Computed values

1. Ge(100)-(2×1), with one H on each dimer atom, reaction BuSH → SBu* + H* (by S-H scission; BuSH = butanethiol), 1.28 nm² cell: r2SCAN+rVV10 length of the new H-Ge bond in the product 1.53 Å, length of the new S-Ge bond in the product 2.22 Å
2. otherwise bare Si(001)-2×1 with a single-atomic-layer Ge termination, reaction PH* → P* + H* (decomposition of an adsorbed fragment; the group's H moves to a surface Ge atom that is two bonds from its site) bridging the two atoms of one dimer (Ge and Ge), 2.36 nm² supercell: r2SCAN+rVV10 length of the new H-Ge bond in the product 1.54 Å